Simulation summary

According to r2SCAN+rVV10, Ir(111) with adsorbed SOCl2 and no other surface species or termination layer (coverage 0.98 per nm², reacted: split into SO (on Ir) and 2 × Cl (on Ir), 2 S-Cl bonds opened) has a shortest interfacial Cl-Ir bond, adsorbate Cl to substrate Ir of 2.46 Å, a shortest interfacial S-Ir bond, adsorbate S to substrate Ir of 2.28 Å and a shortest interfacial O-Ir bond, adsorbate O to substrate Ir of 2.08 Å.